Calculated properties

tetragonal NbScO4 [P-4m2], at a pressure of 12 GPa by DFT (PBEsol) -> atomic volume 9.8 Å^3/atom
monoclinic Ga2InAlSb4 [Pm], (001) in-plane biaxial strain of -0.8% by DFT (PBE) (remark: doubtful: the k-mesh, or the interpolation on it, may be too coarse) -> atomic volume 31.3 Å^3/atom
trigonal AlCuTe2 [P3m1], (0001) in-plane biaxial strain of +1% by DFT (PBEsol) -> atomic volume 27.4 Å^3/atom
cubic VTl3Se4 [I-43m], (001) in-plane biaxial strain of -1.5% by DFT (PBEsol) -> atomic volume 27.4 Å^3/atom